First-principles data

According to DFT-PBEsol, the (010) face of Ir<sub>2</sub>NbSb<sub>2</sub>Y (Pmn2<sub>1</sub>, orthorhombic) (9.0-Å-thick slab) (remark: doubtful: the gap is so narrow that the bands may be crossed or inverted) has a calculated smallest direct gap of 0.114 eV.
According to HSE12, the (110) face of CuS<sub>3</sub>ScSn (Cmc2<sub>1</sub>, orthorhombic) (7.2-Å-thick slab) has a calculated band gap of 2.40 eV.